Simulation summary

According to LAK on r²SCAN geometries, a Ga atom (with a share of the trapped electrons; neighbours O at 1.87, 1.92 and 1.94 Å; nearest metal Ga at 2.46 Å; 4.96 Å from the defect) at interstitial H (charge -1; as a hydroxyl; nearest metals Zn at 2.4 Å, Zn at 2.5 Å, Ga at 2.6 Å, Ga at 2.8 Å and Zn at 3.0 Å) in non-crystalline Ga-Zn oxide of metal composition Ga:Zn = 1:1 (remark: such values missed their lab check; a learned potential made the glass; metals trap two of the electrons; includes a lasting rearrangement of the glass; the sign means little, as η is near 1) has a C_Q(⁷¹Ga) of 27.6 MHz and a quadrupolar asymmetry parameter ηQ of 0.94.
According to rev-vdW-DF2, surface-bound CH2C(CH2)NCHCHN on aluminum-terminated NiAl(100) (remark: this method missed its lab check) has a reaction energy to form it from the gases CH4, NH3 and H2 of 3.18 eV.
According to RPBE//rev-vdW-DF2, the reaction Ru(cyclo[CH2CHCHCHCHCH])* → Ru* + cyclo[CH2CHCHCHCHCH]* on Ru(0001) precovered with 3.9 CO per nm² (1.02 nm² surface supercell) (remark: DFT didn't follow the whole path) has a transition-state energy relative to the adsorbed reactant of 1.67 eV and a reverse reaction barrier with respect to separately adsorbed products of 1.29 eV.
At the r2SCAN level, an O atom (bonded to 4 Zn; 2.97 Å from the defect) at an O vacancy holding one H (charge -1; as H on metal; the missing O was bonded to 1 In and 3 Zn; nearest metals Zn at 1.9 Å, Zn at 2.0 Å, Zn at 2.1 Å, In at 2.6 Å and Zn at 3.1 Å) in amorphous In-Zn oxide (In:Zn = 1:5) (remark: not checked against measurements; a learned potential made the glass; metals trap two of the electrons, and in HSE06 such forms are almost never as stable as charge +1; without the cell's charged background, about 0.2 eV higher per unit of positive charge; with the core hole its sign may differ) shows an initial-state O 1s core-level binding energy shift relative to the O average in the defect-free film of -0.09 eV and an initial-state contribution to the O 1s binding energy shift, referenced to the same atom with no defect present of 0.21 eV.
According to r2SCAN, an O atom (bonded to 1 In and 2 Ga; 3.90 Å from the defect) at interstitial H (charge +1; as a hydroxyl; nearest metals Zn at 2.4 Å, In at 2.6 Å, Zn at 2.8 Å, Ga at 3.2 Å and Ga at 3.4 Å) in amorphous In-Ga-Zn oxide (In:Ga:Zn = 3:2:1) (remark: not checked against measurements; a learned potential made the glass; without the cell's charged background, about 0.2 eV higher per unit of positive charge; with the core hole its sign may differ) has an initial-state O 1s core-level binding energy shift relative to the O average in the defect-free film of -0.06 eV and an initial-state contribution to the O 1s binding energy shift, referenced to the same atom with no defect present of -0.23 eV.
At the HSE06 ΔSCF level, an O atom (bonded to 1 Si at 1.63 Å, 1 Hf at 2.09 Å and 1 Zr at 2.33 Å; 3.2 Å from the defect's centre; at the interface) at an O vacancy with added H (charge 0; spin moment 1 μB; 0.7 Å into the orthorhombic Hf0.5Zr0.5O2 from the interface) in a stack of Hf0.5Zr0.5O2 (orthorhombic, (100) orientation) on SiO2 (amorphous) (remark: atoms' shifts narrowly missed their lab check; one small model of the interface; the alloy is an ordered stand-in; the mean of any spin-split line) shows an O 1s core-level binding-energy shift relative to the mean line inside the defect-free orthorhombic Hf0.5Zr0.5O2 of 0.31 eV.
According to r²SCAN+rVV10 on rev-vdW-DF2 geometries, an ordered monolayer of the amine C8H19N (R-NH2 → RNH2*, R = octyl) on Re(0001) (clean surface) (coverage 5.08 molecules nm⁻², 1 per surface cell) (remark: not checked against measurements) has a reaction energy per molecule relative to the uncoated surface and gas-phase molecules (negative = favorable) of -1.58 eV and a work function of the unfunctionalized surface of 5.16 eV.
At the BEEF-vdW on rev-vdW-DF2 geometries level, an ordered monolayer of C6H6O (R-OH → RO* + ½ H2, R = phenyl) on Ag(111) (clean surface) (coverage 3.97 molecules nm⁻², 2 per surface cell) (remark: this kind of calculation missed its lab check; such changes were mostly too negative) shows a work-function modification Δϕ due to the coating of 0.16 eV.